Within PBE, ordered Ba0.25Sr0.75F2 [Pm-3m, cubic] (remark: doubtful: it includes the strain energy of another functional's geometry) is found to have an energy of mixing from BaF2 and SrF2 in the Fm-3m structure of 13.57 meV/atom.
A (11-20)-oriented surface of PdInSn [P3m1, trigonal] (8.6 Å film) was studied in PBE, where its surface energy equals 0.57 J/m2.
Within PBE0@PBE, a 2D slab of In2Te5 [Cmc2_1, orthorhombic] (1 layer) is found to have a calculated smallest direct gap of 2.604 eV.
A neutral oxygen vacancy defect (next to 4 Mg and 2 Zn) in Mg5Zn2O7 [C2/m, monoclinic] (56-atom cell, from the pure elements) was studied in r²SCAN+D3(BJ)-ATM, where its defect formation energy equals 6.16 eV.
A neutral C-on-Al antisite in Ta3AlC2 [P63/mmc] (48-atom cell) was studied in rev-vdW-DF2, where its density of states within about 0.4 eV of the Fermi level equals 0.246 states/eV per atom.
Aluminum substituting for tin in ZrNiSn [I-4m2, tetragonal] (under -1% of biaxial strain in the (001) plane, 1 in 8) was studied in LDA, where its substitution energy equals 1.00 eV.
Within r2SCAN, a (10-10)-oriented surface of NiAs-type SnCu (3.5 Å film) is found to have a work function of 4.36 eV.
YVSi2S2 [P4mm, tetragonal] was studied in SevenNet-0 (machine-learned potential), where its volume equals 17.3 Å³/atom.
Within PBEsol, the (11-20) surface of hexagonal diamond Si [P63/mmc] (5.7 Å film, hydrogen-capped) is found to have an electron affinity of 3.11 eV.
A (110)-oriented surface of B1 BaSe (9.4 Å film) was studied in r2SCAN (remark: doubtful: it includes the strain energy of another functional's geometry), where its surface energy equals 0.65 J/m2.
The (100) surface of CoNi2Si6 [Immm] (7.6 Å film) was studied in SevenNet-0 (machine-learned potential), where its surface energy equals 0.96 J/m2.
ordered Pd2Ge0.5Si0.5 [C2/m, monoclinic] was studied in PBEsol, where its calculated band gap equals 0.00 eV.
A neutral Mn vacancy in NaMnO2 [P-1] (32-atom cell, from the pure elements) was studied in PBEsol (remark: doubtful), where its defect formation energy equals 3.14 eV.
Within PBEsol, a (100) film of CaPd2As2 (about 9 Å thick (on the ordered crystal's own axes), with Si for the outermost As) (remark: doubtful) is found to have a density of states within about 0.2 eV of the Fermi level of 0.590 states/eV per atom.
Within PBE0@PBE, CdSbSe3 [C2/m, monoclinic] is found to have a calculated smallest direct gap of 2.035 eV.
Within LDA, a (101)-oriented surface of CaCo2As2 [I4/mmm, tetragonal] (7.4 Å film) is found to have a net moment of 0.00 μB/atom.